monoclinic TiZr$_2$Co$_2$Ge$_4$ [Cm]
functional: DFT-HSE06
density of states N(E) averaged over approximately E$_F$ ± 0.4 eV: 0.423 states/eV per atom

In4N2AsSb [Pmm2], Te substituting for As, 1 in 4
functional: r2SCAN+SOC
density of states N(E) averaged over approximately E$_F$ ± 0.4 eV: 0.212 states/eV per atom

tetragonal Al$_5$Cu(101) surface [P4/mmm], 10.9 Å thin film
functional: DFT-HSE06
remark: doubtful: it includes the strain energy of another functional's geometry
surface formation energy: 1.14 J/m^2

LaIrGa3 [I4mm], (100) surface, 6.4 Å film
functional: SCAN+rVV10
WF: 4.04 eV

tetragonal ordered Mg$_{0.5}$Cd$_{0.5}$Se [P$\bar{4}$m2]
functional: DFT-PBEsol
m$_h$* (harmonic average over directions): 0.331 mₑ
alloy formation enthalpy from the F$\bar{4}$3m parent compounds CdSe and MgSe: 2.042 meV per atom

triclinic ordered Cs$_{0.5}$K$_{1.5}$H$_2$SSe [P1]
functional: DFT-HSE06
remark: doubtful: it includes the strain energy of another functional's geometry
alloy formation enthalpy from the P$\bar{1}$ parent compounds Cs$_2$H$_2$SSe and K$_2$H$_2$SSe: 13.35 meV per atom

tetragonal CoIr$_5$Mg$_2$B$_2$ [P4/mbm], point defect Va$_\text{Co}^{×}$, vs. pure elements, 40 atoms/cell
functional: DFT-PBEsol
defect formation energy: 1.46 eV

AuPtLaSi$_2$, (100) slab, ~11 Å thick, indexed on the ordered crystal's axes, outermost Au replaced by Zn
functional: HISS+SOC
density of states N(E) averaged over approximately E$_F$ ± 0.2 eV: 0.324 states/eV per atom

SrCuGe [P-6m2], (11-20) surface, 8.3 Å film
functional: DFT-HSE06
remark: doubtful: it includes the strain energy of another functional's geometry
surface formation energy: 0.93 J/m^2

SnAg$_3$, (0001) slab, roughly 7 angstroms thick
functional: PBEsol+D3
remark: doubtful
density of states N(E) averaged over approximately E$_F$ ± 0.2 eV: 0.326 states/eV per atom

Sr2CuSi2O7 [P-421m], N substituting for O (site 1 of 3), 7.14% N
functional: TPSSh
calculated E$_{gap}$ (HOMO-LUMO): 1.355 eV
net magnetic moment of the simulation cell (spin only): 3 μ_B
highest spin moment of any atom: 0.726 μ_B

MgPb4S4Se [Imm2]
functional: mBEEF
remark: doubtful: it includes the strain energy of another functional's geometry
formation enthalpy: -0.70 eV/atom

SnPtSc$_2$, (110) slab, ~9 Å thick, indexed on the ordered crystal's axes, outermost Sc replaced by Y
functional: DFT-PBEsol
mean NN distance: 2.827 Å
out-of-plane distance between the outermost atoms: 7.334 Å
nearest-neighbour separation between a substitutional atom and the host film: 2.880 Å

tetragonal SnCaSe$_2$ [P4/mmm]
functional: PBEsol+D3(BJ)
V/N: 25.4 Å^3/atom

triclinic In$_4$Mg$_7$Ca$_3$ [P$\bar{1}$], point defect H$_\text{i}^{×}$, vs. pure elements, 28 atoms/cell
functional: TM
remark: doubtful: it includes the strain energy of another functional's geometry
defect formation energy: 0.05 eV

ZrNbSb [I4/mmm]
functional: PET-OMAD-S (machine-learned potential)
formation enthalpy: -0.57 eV/atom

monoclinic Cu$_3$Pt$_2$ [C2/m], point defect Va$_\text{Pt}^{×}$, 30-atom host supercell, Pt-rich regime
functional: DFT-r2SCAN
defect formation energy: 1.31 eV

tetragonal WLiRbO$_4$ [I$\bar{4}$]
functional: MACE-MPA-0 (machine-learned potential)
softest optical mode frequency at q = 0 (negative if unstable): 50.34 1/cm

orthorhombic Co$_2$RhRb$_2$S$_4$(110) surface [Fmmm], 7.4 Å thin film
functional: DFT (LDA)
magnetization M: 0.44 Bohr magnetons per atom

AlCr$_4$V, (101) slab, t ≈ 8 Å, outermost Cr atoms replaced with Mn
functional: DFT-PBEsol
remark: doubtful
density of states N(E) averaged over approximately E$_F$ ± 0.2 eV: 0.986 states/eV per atom
degree of spin polarisation around E$_F$: 5.30 %
highest spin moment of any atom: 2.777 μ_B

rhombohedral Pt$_3$NiSc$_4$Se$_{14}$ [R$\bar{3}$m]
functional: DFT-PBEsol
formation enthalpy: -0.86 eV/atom

MoSn2O6 [P42/mnm]
functional: MACE-MPA-0 (machine-learned potential)
V/N: 12.5 Å^3/atom

orthorhombic ordered Cs$_{0.5}$K$_{0.5}$MgSb$_{0.5}$As$_{0.5}$ [Imm2]
functional: DFT-HSE06
shear sound speed (polycrystalline): 1.887 km/s
Debye temperature derived from elastic moduli: 194.3 K

triclinic PtPdSe$_2$O$_6$ [P$\bar{1}$]
functional: DFT-HSE06
calculated VBM–CBM gap: 2.61 eV

B4 ZnO, point defect Pt$_\text{Zn}$, sublattice concentration 1/18
functional: DFT-r2SCAN
net magnetic moment of the simulation cell (spin only): 2 μ_B
highest spin moment of any atom: 1.050 μ_B

monoclinic ZrS$_2$(100) surface [P2$_1$/m], 4.8 Å thin film
functional: DFT-PBEsol
calculated E$_g$ (direct): 0.860 eV

cubic AlCoVTi(110) surface [F$\bar{4}$3m], 4.2 Å thin film
functional: DFT-PBEsol
surface formation energy: 2.25 J/m^2

tetragonal ZrSc$_2$YSb$_2$(100) surface [I4mm], 6.2 Å thin film
functional: DFT-r2SCAN
density of states N(E) averaged over approximately E$_F$ ± 0.2 eV: 0.999 states/eV per atom

hexagonal Al$_2$Cu$_3$Y [P6/mmm]
functional: DFT-HSE06
density of states N(E) averaged over approximately E$_F$ ± 0.4 eV: 0.374 states/eV per atom

orthorhombic ordered Hf$_{0.5}$Zr$_{0.5}$Ge(110) surface [Pmc2$_1$], 9.4 Å thin film
functional: DFT-PBEsol
WF: 3.33 eV

tetragonal Pt$_6$IrFe(100) surface [I4/mmm], 3.9 Å thin film
functional: PBEsol+SOC
density of states N(E) averaged over approximately E$_F$ ± 0.2 eV: 1.479 states/eV per atom
highest spin moment of any atom: 3.073 μ_B
highest atom-resolved orbital moment m$_L$ in absolute value: 0.075 μ_B

Nb2Ni [I4/mcm], Mo substituting for Nb, 1 in 16
functional: DFT-HSE06
substitution energy E$_{sub}$: 0.44 eV